First-principles data

We ran rVV10 on Pt2Zr2Se7Te [#156] (+1% uniaxial deformation along [1-100]) (remark: without LO-TO splitting) and found that its top zone-centre optical mode is 239 cm-1.
When Zn5Se4Te [#119] (-1% equibiaxial strain in (100)) is calculated with DFT (PBEsol), the cell volume per atom is 23.1 Å^3/atom.
When PtK2H4 [#139] is calculated with MS2, the ΔEf is -0.40 eV per atom.
When Ga2LiRbS4 [#82] is calculated with DFT (PBEsol), the cell volume per atom is 23.2 Å^3/atom.
We ran WC on cobalt distannide (CoSn2) [#225] (biaxially strained by +1% in the (001) plane, cell otherwise fixed) and found that its electronic density of states near the Fermi level (within about 0.2 eV) is 0.589 states/eV per atom, its Fermi-surface average of vF is 5.540 10⁵ m/s, its total energy per atom referenced to zero strain is 2.949 meV per atom and its average in-plane normal stress (+ tensile, − compressive) is 2.347 GPa.
When MgGeAs2O8 [C2/m] is calculated with r2SCAN meta-GGA, the average nearest-neighbor distance at the 4-coordinate As site is 1.694 Å.
When GaAlNAs [Cc] is calculated with r2SCAN meta-GGA, the cell volume per atom is 15.8 Å^3/atom.
We ran PET-OMat-S (machine-learned potential) on Cd2MgSe2Te [#36] and found that its ΔEf is -0.76 eV per atom.
Experimentally, SrAl4O7 (C2/c) has an optical gap of 5.11 eV (powder, doped with 15% Dy3+, combustion synthesis, UV absorption). When strontium dialuminate (SrAl4O7) [#15] (+1% equibiaxial strain in (001)) is calculated with DFT (PBEsol), the calculated energy band gap is 3.72 eV.
When CuAgV2O6 [R3] is calculated with DFT-LDA, the ΔEf is -1.92 eV per atom.
We ran HSE06 hybrid DFT on TiZr2GeO8 [#44] and found that its calculated energy band gap is 3.81 eV.
We ran HSE06 hybrid DFT on CuIrBa2 [#160] (under 2 GPa) and found that its calculated energy band gap is 0.00 eV.
When Au3Nb2Ta [#123] is calculated with MACE-MPA-0 (machine-learned potential), the softest optical mode frequency at q = 0 (negative if unstable) is 59.38 cm-1.
We ran HSE12 on CuPt4 [#139] and found that its cell volume per atom is 14.5 Å^3/atom.
We ran HSE06 hybrid DFT on GaRh2CaSi [#107] (under 5 GPa) and found that its electronic density of states near the Fermi level (within about 0.2 eV) is 0.319 states/eV per atom.
We ran r2SCAN meta-GGA on CuAu2SbSe4 [#121] (under 1.5 GPa) (remark: without LO-TO splitting) and found that its top zone-centre optical mode is 195 cm-1.